Computed values

We ran DFT (r2SCAN) on the rubidium potassium ruthenium oxide RbKRuO4 (P2_1/m) and found that its field gradient Vzz (Rb) is -1.68 ×10²¹ V/m², its field gradient's asymmetry (Rb) is 0.46, its quadrupole coupling size (Rb) is 5.41 MHz, its highest NQR line (Rb) is 2.80 MHz, its field gradient Vzz (K) is -1.66 ×10²¹ V/m² and its field gradient's asymmetry (K) is 0.09.